{"compound": "BaSrCl4", "space_group": "R-3m", "method": "BLYP", "calculated smallest direct gap [eV]": 5.482}
{"compound": "CoVO4 (100) surface", "space_group": "C2/m", "system": "film thickness 5.5 Å", "method": "HSE06 hybrid DFT", "calculated smallest direct gap [eV]": 3.712}
{"compound": "Al3BN2P2 (11-20) surface", "space_group": "P3m1", "system": "film thickness 8.2 Å", "method": "rev-vdW-DF2", "calculated smallest direct gap [eV]": 1.139}
{"compound": "SrB2C2 (100) surface", "space_group": "I4/mcm", "system": "film thickness 10.8 Å", "method": "r2SCAN meta-GGA", "calculated smallest direct gap [eV]": 1.754}
{"compound": "ScSeS (010) surface", "space_group": "P-1", "system": "film thickness 9.6 Å", "method": "HSE06 hybrid DFT", "calculated smallest direct gap [eV]": 2.577}
{"compound": "MgCdHg3S5", "space_group": "R3m", "system": "(11-20) surface, 8.3 Å film", "method": "HSE06 hybrid DFT", "calculated smallest direct gap [eV]": 2.110}
{"compound": "NaMg2AlSe4", "space_group": "I-42m", "system": "(100) surface, 6.3 Å film", "method": "HSE06 hybrid DFT", "calculated smallest direct gap [eV]": 2.472}
{"compound": "CsC2N5 (001) surface", "space_group": "C2/c", "system": "film thickness 15.0 Å", "method": "HSE12", "calculated smallest direct gap [eV]": 6.055}
{"compound": "Cu2CdIn2Se5", "space_group": "Cm", "method": "HSE06 hybrid DFT", "calculated smallest direct gap [eV]": 0.585, "hole eff. mass (directional harmonic avg.) [mₑ]": 0.257}
{"compound": "Ag2SnSe3 (010) surface", "space_group": "Cmc21", "system": "film thickness 7.3 Å", "method": "HSE06 hybrid DFT", "calculated smallest direct gap [eV]": 1.631}
{"compound": "Hf2ZrS4Se2", "space_group": "C2", "system": "2D slab, 2-layer-thick film", "method": "rVV10", "calculated smallest direct gap [eV]": 1.395}
{"compound": "BaZnTiSe4 (100) surface", "space_group": "P4/nbm", "system": "film thickness 16.3 Å", "method": "BEEF-vdW", "calculated smallest direct gap [eV]": 1.797}